{"formula": "amorphous phase of InGaZnO4 (270 K/ps quench)", "case": "Zn atom (bonded to 4 O; 3.27 Å from the defect) at an O vacancy (charge +2; the missing O was bonded to 1 Ga and 2 Zn; nearest metals Ga at 2.0 Å, Ga at 3.0 Å, Zn at 3.0 Å, Zn at 3.0 Å and Ga at 3.1 Å)", "xc": "LAK on r²SCAN geometries", "remark": "such values missed their lab check; a learned potential made the glass; includes a lasting rearrangement of the glass", "nuclear quadrupole coupling constant C_Q of ⁶⁷Zn [MHz]": 24.7}